[r2SCAN+rVV10] tetragonal La4CuAu2Sb8 in I-42m: Im ε_inter at ħω = 3 eV = 15, Im ε_inter at ħω = 5 eV = 7.7
[r²SCAN] SrLa2MgIr in P4/mmm: Im ε_inter at ħω = 0.5 eV = 46, Im ε_inter at ħω = 0.75 eV = 35, Im ε_inter at ħω = 1 eV = 26, Im ε_inter at ħω = 1.25 eV = 25, Im ε_inter at ħω = 1.5 eV = 18, Im ε_inter at ħω = 2 eV = 15
[r²SCAN] tetragonal Ta4VRu5 in P4/mmm: Im ε_inter at ħω = 0.5 eV = 113, Im ε_inter at ħω = 0.75 eV = 33, Im ε_inter at ħω = 1 eV = 24, Im ε_inter at ħω = 1.25 eV = 22, Im ε_inter at ħω = 1.5 eV = 24, Im ε_inter at ħω = 2 eV = 26
[r²SCAN] monoclinic Zn4Ga4Sn in C2/m: Im ε_inter at ħω = 0.5 eV = 156, Im ε_inter at ħω = 0.75 eV = 82, Im ε_inter at ħω = 1 eV = 57, Im ε_inter at ħω = 1.25 eV = 49, Im ε_inter at ħω = 1.5 eV = 43, Im ε_inter at ħω = 2 eV = 27